Simulation summary

DFT (r2SCAN) predicts that TaCoZn2 in No. 99 has a resistivity times mean free path along worst axis of 20.4 ×10⁻¹⁶ Ω m². r2SCAN+rVV10 gives BaPdBiSb in No. 63 a unscreened plasma energy of free electrons of 3.61 eV, a least unscreened plasma energy over polarisations of 2.19 eV, a lowest plasmon of 10.87 eV, a plasmonic quality −ε1/ε2 at 633 nm of 0.11, a sunlight absorbed by an opaque piece of 45 % and a daylight through a 10 nm film of 41 %. DFT (r2SCAN) gives Ba2CaTc2N6 in No. 12 a nearest neighbours (Tc–N) of 1.75 Å, a nearest neighbours (Ca–N) of 2.42 Å and a nearest neighbours (Ba–N) of 2.87 Å. r2SCAN+U+rVV10 predicts that K3Fe2Cl8 in No. 2 has a field gradient Vzz (Fe) of 10.2 ×10²¹ V/m² and a field gradient's asymmetry (Fe) of 0.11. DFT (r2SCAN) predicts that HfCuSi in No. 129 has an interband ε2 (3 eV) of 15 and an interband ε2 (5 eV) of 11. r2SCAN+rVV10 gives CsLa2CuTeS3 in No. 63 an electron effective mass of 0.58 electron masses. DFT (r2SCAN) gives BaMg2Ge2 in No. 139 a shear modulus of 40.5 GPa, a Young's modulus of 95.0 GPa, a Poisson ratio of 0.17, a density of 4.45 g/cm³, a hydrostatic bulk modulus of 48.0 GPa and a universal anisotropy index of 0.27. DFT (r2SCAN) predicts that SrRhGa in No. 129 has a permittivity at 633 nm (ε1) of -3.4 and a permittivity at 633 nm (ε2) of 15. DFT (r2SCAN) predicts that Cs2GeP4O13 in P-1 has a calculated least direct gap of 5.37 eV. DFT (r2SCAN) gives Au8In2Sn in No. 71 a states at the Fermi level of 0.28 per eV per atom. r2SCAN+U predicts that FeCr2O4 in Cmcm has an electrons per atom (filled shells, Fe 3d) of 6.2, a band centre from the valence band top (filled shells, Fe 3d) of -4.10 eV, an electrons per atom (filled shells, Cr 3d) of 4.1, a band centre from the valence band top (filled shells, Cr 3d) of -3.44 eV, an electrons per atom (filled shells, O 2p) of 5.1 and a band centre from the valence band top (filled shells, O 2p) of -4.80 eV. DFT (r2SCAN) predicts that Ba3Mg3In8 in No. 71 has an elastic constant (C44) of 31.6 GPa, an elastic constant (C55) of 23.9 GPa and an elastic constant (C66) of 40.1 GPa.